First-principles data

Compound; Space group; System; Functional; Result; lab value
BaCaMgH6; R3; -; r2SCAN meta-GGA; volume per atom 15.8 Å³/atom; -
LiRhAl2; Cmme; -; r2SCAN meta-GGA; "D_calc 5.00 g cm⁻³; E_hull (compound itself excluded from the hull) 61 meV per atom; E_coh 4.23 eV atom⁻¹; DOS at E_F 0.09 per eV per atom"; -
BaSc6Se9; P-31m; -; r2SCAN meta-GGA; bulk modulus 44 GPa; -
(100)-oriented NaAlGeO4 surface; I-4; -; r2SCAN meta-GGA; E_vac − E_VBM 5.64 eV; -
Ba3Pd2; C2/m; -; r2SCAN meta-GGA; ΔH_f -0.49 eV atom⁻¹; -
SrTi15C12O6; P-31m; -; r2SCAN meta-GGA; ΔH_f -1.67 eV atom⁻¹; -
spinel CoCr2O4; Fd-3m; -; r2SCAN+U; "D_calc 5.18 g cm⁻³; E_hull (compound itself excluded from the hull) -81 meV per atom"; density = 5.14 g/cm³ (298 K)
Ti8C2N3; R-3m; -; r2SCAN meta-GGA; "average surface energy of the equilibrium crystal shape 2.00 J/m²; percentage of total facet area from the dominant form in the equilibrium morphology 94 %; Wulff shape flatness 1.02; elongation of the crystal's equilibrium form 1; Wulff shape sphericity Ψ 0.83; formation energy of a 5 nm nanoparticle -1.096 eV atom⁻¹"; -
La3Mg3Ni2Ag; P-62m; -; DFT (PBEsol); magnetization M 0.00 μ_B/atom; -
(10-10)-oriented La3MnAlS7 surface; P6_3; -; r2SCAN meta-GGA; E_vac − E_VBM 4.82 eV; -
(0001)-oriented Ni4MnRe2As4TeO26 surface; P3; -; r2SCAN+U+rVV10; "electron affinity at the semilocal level 6.68 eV; semilocal ionisation potential IP = E_vac − E_V 9.16 eV"; -
Y2(CN2)3; C2/m; -; HSE06 hybrid DFT; volume per atom 12.8 Å³/atom; -
Na4Ag4GaAl7O16; P1; Be on the Al site (BeAl); r2SCAN, against HSE06's band edges; "defect acceptor level above the valence band edge 1.54 eV; deepest defect level measured from the nearest band edge 1.54 eV"; -
CdZnO2; Pna21; (120) surface; r2SCAN meta-GGA; E_surf 0.99 J/m²; -
KTlZrF8; C2/c; -; HSE06 hybrid DFT; theoretical energy gap 5.39 eV; -
BeTi(AsO4)2; I-4; -; HSE06 hybrid DFT; magnetization M 0.00 μ_B/atom; -
CdZn2GeAs2S2; I-4m2; -; r2SCAN meta-GGA; theoretical direct band gap 0.80 eV; -
wurtzite-derived Zn2SbN3; -; -; r2SCAN meta-GGA; ΔH_f 0.02 eV atom⁻¹; -
sphalerite (ZnS); -; -; r2SCAN meta-GGA; r2SCAN electronic dielectric constant 5.43; electronic permittivity = 5.07 (zincblende)
CmGe26Si26P; R3m; -; HSE06 hybrid DFT; theoretical energy gap 0.70 eV; -
NbNi5; F-43m; -; r2SCAN meta-GGA; volume per atom 11.6 Å³/atom; -
alpha-AgVO3; C2/c; -; r2SCAN meta-GGA; "D_calc 4.76 g cm⁻³; E_hull (compound itself excluded from the hull) 5 meV per atom; E_coh 5.06 eV atom⁻¹"; AgVO3 (orthorhombic): density = 5200 kg/m³, or 5.2 g/cm³
Ga2(SeO4)3; R-3; -; r2SCAN meta-GGA; volume per atom 13.6 Å³/atom; -
LiTa3Os4; I4/mmm; (101) surface; r2SCAN meta-GGA; E_surf 3.21 J/m²; -
LiCa2Mg12Ni4AlO20; Cm; -; r2SCAN+U+rVV10; "energy separation between the VBM and the opposite-spin valence band edge 0.00 eV; VB1–VB2 splitting at the VBM 0.21 eV"; -
MgRuS2; P-3m1; -; r2SCAN meta-GGA; ΔH_f -0.88 eV atom⁻¹; -
BeZnSi2As4; Pc; -; HSE06 hybrid DFT; magnetization M 0.00 μ_B/atom; -
Cu5O; I4/mmm; -; r2SCAN meta-GGA; bulk modulus 89 GPa; -
CePt8; R-3m; -; r2SCAN meta-GGA; ΔH_f -0.42 eV atom⁻¹; -
MgGaI3; Pnma; -; r2SCAN meta-GGA; ΔH_f -0.84 eV atom⁻¹; -
Ga2AlP3HCl; C2/m; -; G₀W₀@r2SCAN; theoretical G₀W₀ quasiparticle band gap 2.67 eV; -
NaHfAu2; P4/nmm; -; r2SCAN meta-GGA; "D_calc 11.59 g cm⁻³; E_hull (compound itself excluded from the hull) 162 meV per atom; E_coh 3.90 eV atom⁻¹; DOS at E_F 0.46 per eV per atom"; -